Computed values

[r²SCAN+rVV10] dimorphite (tetraarsenic trisulfide) (Pnma): bulk modulus = 12 GPa [lab value: bulk modulus 17 GPa (β, 298 K, isothermal)]